- Ge$_{8}$SnSi [Cm, No. 8]: LAK (remark: doubtful: it includes the strain energy of another functional's geometry) Ge$_{4}$Si–Ge$_{4}$Sn mixing energy (C2/m endmembers as reference) 13.48 meV atom⁻¹